Pt1 Rh1 Sn2 [#26] by r²SCAN -> unscreened Drude ħω_p 4.10 eV, lowest unscreened intraband plasma energy over electric-field directions 3.11 eV, lowest bulk plasmon energy 15.59 eV, solar energy absorption of an opaque layer 44 %, VLT (10 nm film) 26 %, width of the hyperbolic frequency range 0.00 eV
Y3AuGa3 [C2/m] by r²SCAN -> unscreened Drude ħω_p 2.43 eV, lowest unscreened intraband plasma energy over electric-field directions 1.83 eV, lowest bulk plasmon energy 13.43 eV, −ε′/ε″ (633 nm) 0.03, solar energy absorption of an opaque layer 47 %, VLT (10 nm film) 34 %
In2 La1 Sn2 [#63] by r²SCAN -> unscreened Drude ħω_p 5.34 eV, lowest unscreened intraband plasma energy over electric-field directions 4.58 eV, lowest bulk plasmon energy 12.59 eV, −ε′/ε″ (633 nm) 0.85, solar energy absorption of an opaque layer 24 %, VLT (10 nm film) 18 %
Nb1 Zn2 Zr3 [#123] by r²SCAN -> unscreened Drude ħω_p 4.34 eV, lowest unscreened intraband plasma energy over electric-field directions 2.72 eV, lowest bulk plasmon energy 16.49 eV, solar energy absorption of an opaque layer 41 %, VLT (10 nm film) 23 %, width of the hyperbolic frequency range 0.00 eV
B4 Mg1 W1 [#71] by r²SCAN -> unscreened Drude ħω_p 4.52 eV, lowest unscreened intraband plasma energy over electric-field directions 3.25 eV, lowest bulk plasmon energy 23.52 eV, −ε′/ε″ (633 nm) 0.21, solar energy absorption of an opaque layer 44 %, VLT (10 nm film) 40 %
Ir1 Ru1 Sc1 Ta1 [#216] by r²SCAN -> unscreened Drude ħω_p 4.85 eV, lowest bulk plasmon energy 14.22 eV, solar energy absorption of an opaque layer 46 %, VLT (10 nm film) 25 %, mean imaginary dielectric constant ε₂ due to interband transitions at wavelengths of 800 to 2500 nm 27
N1 V3 Zn3 [#227] by r²SCAN -> unscreened Drude ħω_p 1.99 eV, lowest bulk plasmon energy 16.00 eV, solar energy absorption of an opaque layer 43 %, VLT (10 nm film) 24 %, mean imaginary dielectric constant ε₂ due to interband transitions at wavelengths of 800 to 2500 nm 43
C4 Fe5 Y2 [#69] by r²SCAN -> unscreened Drude ħω_p 2.64 eV, lowest unscreened intraband plasma energy over electric-field directions 2.31 eV, lowest bulk plasmon energy 13.15 eV, solar energy absorption of an opaque layer 49 %, VLT (10 nm film) 23 %, width of the hyperbolic frequency range 0.00 eV
ScHfMo4 [F-43m] by r²SCAN -> unscreened Drude ħω_p 5.07 eV, lowest bulk plasmon energy 10.72 eV, −ε′/ε″ (633 nm) 0.07, solar energy absorption of an opaque layer 34 %, VLT (10 nm film) 11 %, mean imaginary dielectric constant ε₂ due to interband transitions at wavelengths of 800 to 2500 nm 48
Mo2 Nb1 W1 [#71] by r²SCAN -> unscreened Drude ħω_p 7.33 eV, lowest unscreened intraband plasma energy over electric-field directions 6.81 eV, lowest bulk plasmon energy 10.98 eV, −ε′/ε″ (633 nm) 0.07, solar energy absorption of an opaque layer 34 %, VLT (10 nm film) 15 %
Al2 Au1 Pd4 Y1 [#139] by r²SCAN -> unscreened Drude ħω_p 4.10 eV, lowest unscreened intraband plasma energy over electric-field directions 2.84 eV, lowest bulk plasmon energy 12.23 eV, solar energy absorption of an opaque layer 43 %, VLT (10 nm film) 24 %, width of the hyperbolic frequency range 0.00 eV
Al1 Pt1 Rh2 [#65] by r²SCAN -> unscreened Drude ħω_p 6.86 eV, lowest unscreened intraband plasma energy over electric-field directions 6.04 eV, −ε′/ε″ (633 nm) 0.63, solar energy absorption of an opaque layer 29 %, VLT (10 nm film) 22 %, width of the hyperbolic frequency range 0.00 eV
Sc2ZrCo [Pnma] by r²SCAN -> unscreened Drude ħω_p 2.04 eV, lowest unscreened intraband plasma energy over electric-field directions 1.76 eV, lowest bulk plasmon energy 14.59 eV, solar energy absorption of an opaque layer 44 %, VLT (10 nm film) 22 %, width of the hyperbolic frequency range 0.00 eV
In1 Mg1 Ru1 [#63] by r²SCAN -> unscreened Drude ħω_p 3.58 eV, lowest unscreened intraband plasma energy over electric-field directions 3.18 eV, lowest bulk plasmon energy 15.36 eV, solar energy absorption of an opaque layer 52 %, VLT (10 nm film) 25 %, width of the hyperbolic frequency range 0.00 eV
C4 Hf3 Ti1 [#65] by r²SCAN -> unscreened Drude ħω_p 3.63 eV, lowest bulk plasmon energy 21.63 eV, solar energy absorption of an opaque layer 51 %, VLT (10 nm film) 31 %, width of the hyperbolic frequency range 0.00 eV, mean imaginary dielectric constant ε₂ due to interband transitions at wavelengths of 800 to 2500 nm 25
Ag2 Mg1 [#63] by r²SCAN -> unscreened Drude ħω_p 8.09 eV, lowest unscreened intraband plasma energy over electric-field directions 7.88 eV, lowest bulk plasmon energy 7.40 eV, −ε′/ε″ (633 nm) 4.1, solar energy absorption of an opaque layer 13 %, VLT (10 nm film) 45 %
Ag4 Au1 Sb1 [#6] by r²SCAN -> unscreened Drude ħω_p 5.90 eV, lowest unscreened intraband plasma energy over electric-field directions 5.29 eV, lowest bulk plasmon energy 9.37 eV, −ε′/ε″ (633 nm) 0.93, solar energy absorption of an opaque layer 28 %, VLT (10 nm film) 28 %
Cu3 Ir1 La2 Sn4 [#115] by r²SCAN -> unscreened Drude ħω_p 4.07 eV, lowest unscreened intraband plasma energy over electric-field directions 3.30 eV, lowest bulk plasmon energy 13.33 eV, −ε′/ε″ (633 nm) 0.22, solar energy absorption of an opaque layer 41 %, VLT (10 nm film) 30 %
Ga2 In1 Mg2 [#127] by r²SCAN -> unscreened Drude ħω_p 7.83 eV, lowest unscreened intraband plasma energy over electric-field directions 7.08 eV, lowest bulk plasmon energy 12.57 eV, −ε′/ε″ (633 nm) 1.8, solar energy absorption of an opaque layer 14 %, VLT (10 nm film) 15 %
Y3 Zn2 [#123] by r²SCAN -> unscreened Drude ħω_p 2.68 eV, lowest unscreened intraband plasma energy over electric-field directions 1.68 eV, lowest bulk plasmon energy 12.56 eV, solar energy absorption of an opaque layer 46 %, VLT (10 nm film) 29 %, width of the hyperbolic frequency range 0.00 eV
Ca2 Ga5 Pd5 [#47] by r²SCAN -> unscreened Drude ħω_p 4.81 eV, lowest unscreened intraband plasma energy over electric-field directions 4.21 eV, lowest bulk plasmon energy 12.56 eV, −ε′/ε″ (633 nm) 0.91, solar energy absorption of an opaque layer 31 %, VLT (10 nm film) 42 %
Mo1 Nb5 Ru2 [#139] by r²SCAN -> unscreened Drude ħω_p 5.17 eV, lowest bulk plasmon energy 10.81 eV, −ε′/ε″ (633 nm) 0.19, solar energy absorption of an opaque layer 33 %, VLT (10 nm film) 10 %, width of the hyperbolic frequency range 0.00 eV
RuZn2Si [P63/mmc] by r²SCAN -> unscreened Drude ħω_p 5.38 eV, lowest unscreened intraband plasma energy over electric-field directions 3.45 eV, lowest bulk plasmon energy 17.81 eV, solar energy absorption of an opaque layer 50 %, VLT (10 nm film) 28 %, width of the hyperbolic frequency range 0.00 eV
La2PtIn3 [P63/mmc] by r²SCAN -> unscreened Drude ħω_p 3.38 eV, lowest unscreened intraband plasma energy over electric-field directions 3.06 eV, lowest bulk plasmon energy 11.66 eV, −ε′/ε″ (633 nm) 0.00, solar energy absorption of an opaque layer 41 %, VLT (10 nm film) 21 %
Rh3 Sb1 [#221] by r²SCAN -> unscreened Drude ħω_p 3.58 eV, lowest bulk plasmon energy 19.97 eV, solar energy absorption of an opaque layer 37 %, VLT (10 nm film) 8 %, mean imaginary dielectric constant ε₂ due to interband transitions at wavelengths of 800 to 2500 nm 30
Hg1 In2 Te2 [#11] by r2SCAN+rVV10 -> unscreened Drude ħω_p 4.34 eV, lowest unscreened intraband plasma energy over electric-field directions 4.05 eV, lowest bulk plasmon energy 13.06 eV, solar energy absorption of an opaque layer 48 %, VLT (10 nm film) 23 %, width of the hyperbolic frequency range 0.00 eV
Nb4 Pd1 Se8 [#194] by r²SCAN -> unscreened Drude ħω_p 1.92 eV, lowest unscreened intraband plasma energy over electric-field directions 1.84 eV, lowest bulk plasmon energy 20.93 eV, solar energy absorption of an opaque layer 61 %, VLT (10 nm film) 39 %, width of the hyperbolic frequency range 0.00 eV
As2 P1 Sn2 Sr2 [#12] by r2SCAN+rVV10 -> unscreened Drude ħω_p 2.72 eV, lowest unscreened intraband plasma energy over electric-field directions 1.50 eV, lowest bulk plasmon energy 0.85 eV, interband absorption edge 0.37 eV, optical transparency window width ΔE above the plasmon 0.04 eV, solar energy absorption of an opaque layer 63 %
Mg4 Sc1 Zn7 [#156] by r²SCAN -> unscreened Drude ħω_p 4.19 eV, lowest unscreened intraband plasma energy over electric-field directions 3.93 eV, lowest bulk plasmon energy 12.30 eV, −ε′/ε″ (633 nm) 0.53, solar energy absorption of an opaque layer 27 %, VLT (10 nm film) 13 %
Ni1 Sc4 Zr1 [#123] by r²SCAN -> unscreened Drude ħω_p 3.41 eV, lowest unscreened intraband plasma energy over electric-field directions 2.98 eV, lowest bulk plasmon energy 13.62 eV, −ε′/ε″ (633 nm) 0.29, solar energy absorption of an opaque layer 42 %, VLT (10 nm film) 36 %
VWMo14 [Cmmm] by r²SCAN -> unscreened Drude ħω_p 7.92 eV, lowest unscreened intraband plasma energy over electric-field directions 7.78 eV, lowest bulk plasmon energy 11.12 eV, solar energy absorption of an opaque layer 34 %, VLT (10 nm film) 14 %, width of the hyperbolic frequency range 0.00 eV
RhIr4 [R-3m] by r²SCAN -> unscreened Drude ħω_p 9.89 eV, lowest unscreened intraband plasma energy over electric-field directions 9.46 eV, −ε′/ε″ (633 nm) 0.66, solar energy absorption of an opaque layer 19 %, VLT (10 nm film) 9 %, width of the hyperbolic frequency range 0.00 eV